r²SCAN run on ZnO, titanium replacing zinc, in the q = +2 charge state (remark: such values missed their lab check, which had only other elements) finished: mean initial-state Zn 2p binding energy shift of 11 atoms at 3.3 Å from the defect centre, relative to the pristine crystal = 1.07 eV
r²SCAN run on monoclinic InGaZnO4 (P2/m), native indium interstitial, Ga and Zn arranged in rows, +3 charge state, 6-fold oxygen-coordinated In site, bond lengths 2.17 to 2.23 Å (remark: such values missed their lab check, which had only other elements) finished: mean initial-state Zn 2p binding energy shift of 2 atoms at 1.2 Å from the defect centre, relative to the pristine crystal = 2.09 eV, mean initial-state In 3d binding energy shift of 2 atoms at 3.7 Å from the defect centre, relative to the pristine crystal = 1.28 eV